First-principles data

| Compound | Symmetry | Case | Functional | Remark | Result |
|---|---|---|---|---|---|
| AlB3As4 | Imm2 | at 3 GPa | GFN1-xTB (tight binding) | doubtful: the average over energy may be far from the value at the Fermi level itself, and can even change the other way | density of states N(E) averaged over approximately EF ± 0.4 eV 0.148 states/eV per atom |
| Li2TaPO6 | P4/m | at 8 GPa | HSE06@PBE | - | calculated VBM–CBM gap 3.81 eV |